Calculated properties

According to r²SCAN+rVV10, the (110) surface of GeAs4S8 in F-43m has a surface energy σ of 0.3 J/m2.
At the DFT-r2SCAN level, a (103̄)-oriented La₆Rh₃Au surface in P2₁/m (remark: perhaps lowered by a distortion) shows a surface energy σ of 0.7 J/m2.
At the r²SCAN+rVV10 level, a (102)-oriented InGaN₂ surface in I4̄2d shows a surface energy σ of 1.9 J/m2.
At the r²SCAN+U level, the (011) surface of Ba8Ca8Mo7TeF56 in P1 shows a surface energy σ of 0.4 J/m2.
According to DFT-r2SCAN, a (021)-oriented orthorhombic Pt₃Si surface has a surface energy σ of 1.6 J/m2.
At the r²SCAN+rVV10 level, a (312̄)-oriented Ge₄SiSe₆ surface in Cc shows a surface energy σ of 0.3 J/m2.
At the DFT-r2SCAN level, the (100) surface of Pd6CuSb in Fm-3m shows a surface energy σ of 1.4 J/m2.
According to r²SCAN+rVV10, a (321)-oriented beta-Mn-type Mo₃Al₂C surface has a surface energy σ of 2.6 J/m2.
According to DFT-r2SCAN, a (001)-oriented Ba₁₆LaAg₈Sc₇O₃₂ surface in I4/mmm (remark: perhaps lowered by a distortion) has a surface energy σ of 1.0 J/m2.
According to DFT-r2SCAN, a (0001)-oriented TiGe₂ surface in P6₂22 has a surface energy σ of 1.6 J/m2.
At the DFT-r2SCAN level, a (321)-oriented CoSn₂ surface in I4/mcm shows a surface energy σ of 0.8 J/m2.
According to DFT-r2SCAN, a (105)-oriented Fe₂Co₃ surface in I4/mmm has a surface energy σ of 2.7 J/m2.